Computed values

According to r2SCAN shifted to the HSE06 gap, triclinic F<sub>8</sub>H<sub>2</sub>PdRb (space group P-1, No. 2) has a direct optical absorption coefficient α at λ = 589 nm of 19 per μm.
At the r2SCAN shifted to the HSE06 gap level, monoclinic Cs<sub>2</sub>F<sub>7</sub>Ti (space group C2/c, No. 15) shows a direct optical absorption coefficient α at λ = 589 nm of 18 per μm.
According to r2SCAN+U shifted to the HSE06 gap, Li4FeHfO6 (space group C2) has a direct optical absorption coefficient α at λ = 589 nm of 1.8 per μm.
At the r2SCAN+rVV10 shifted to the HSE06 gap level, triclinic C<sub>13</sub>H<sub>6</sub>CrO<sub>5</sub> (space group P-1, No. 2) shows a direct optical absorption coefficient α at λ = 589 nm of 6.5 per μm.
According to r2SCAN shifted to the HSE06 gap, Ba2Cu3ZnF14 (space group C2/c) has a direct optical absorption coefficient α at λ = 589 nm of 73 per μm.
According to r2SCAN+rVV10 shifted to the HSE06 gap, La2OCl3 (space group C2/m) has a direct optical absorption coefficient α at λ = 589 nm of 11 per μm.
At the r2SCAN+rVV10 shifted to the HSE06 gap level, monoclinic K<sub>2</sub>PbTe<sub>4</sub>Zr (space group P2/m, No. 10) shows a direct optical absorption coefficient α at λ = 589 nm of 45 per μm.
At the r2SCAN shifted to the HSE06 gap level, rhombohedral Cl<sub>18</sub>K<sub>2</sub>LaNb<sub>6</sub> (space group R-3, No. 148) shows a direct optical absorption coefficient α at λ = 589 nm of 5.9 per μm.